Calculated properties

LDA gives zirconium(IV) silicate [F-43m, no. 216] a calculated minimum direct band gap of 4.848 eV.

HSE06 gives PtAgCu6 intermetallic [P4/mmm, no. 123] a density of states within about 0.2 eV of the Fermi energy of 0.172 states/eV per atom.

r2SCAN predicts that CdPbAs2 (cadmium lead arsenide) [P-4m2, no. 115] has a density of states within about 0.2 eV of the Fermi energy of 0.121 states/eV per atom, a modulus of rigidity (Hill average) of 19.32 GPa, an isotropic Young's modulus in the Voigt–Reuss–Hill (VRH) scheme of 51.25 GPa, an elastic constant C11 of 77.12 GPa, an elastic constant C12 of 29.96 GPa and an elastic constant C13 of 40.94 GPa.

PBEsol gives ZrCuZn2 [F-43m] a θ_D^el of 315.6 K.

PBEsol predicts that MgZn3S2Se2 [R3m, no. 160] (-1% [0001] uniaxial strain) (remark: without LO-TO splitting) has a highest optical phonon frequency at Γ of 380 cm⁻¹.

HSEsol predicts that Zr6ScGa2N3 (zirconium scandium gallium nitride) [C2/m, no. 12] has a calculated VBM–CBM gap of 0.00 eV.

SCAN gives InGaSb2O8 [P-1, no. 2] (remark: doubtful: it includes the strain energy of another functional's geometry) a ΔE_f of -1.78 eV/atom.

PET-MAD-S 1.6 (machine-learned potential) predicts that HfTiNb2Ge2 [I4mm] (remark: without LO-TO splitting) has a highest optical phonon frequency at Γ of 276 cm⁻¹.

r2SCAN predicts that V3Ni2 intermetallic [I4/mmm, no. 139] (+2% [001] uniaxial strain) has an atomic volume of 12.0 Å³ per atom.

r2SCAN gives MgCdZn2O4 [P-42m] a lowest zone-centre optic mode frequency (negative when imaginary) of 105.2 cm⁻¹.

rVV10 predicts that SrHgAsI [R-3m, no. 166] has a bulk modulus B of 26 GPa.

MACE-MPA-0 (machine-learned potential) gives 27R-carborundum (+3% [1-100] uniaxial strain, lateral dimensions fixed) a lowest zone-centre optic mode frequency (negative when imaginary) of 92.74 cm⁻¹.